Simulation summary

Formula & Symmetry & Functional & Lowest zone-center optical phonon frequency (negative if imaginary) [cm-1] \\
\hline
Pb$_3$Zr$_2$Se$_7$ & I4/mmm, no. 139 & DFT-PBE & -82.30 \\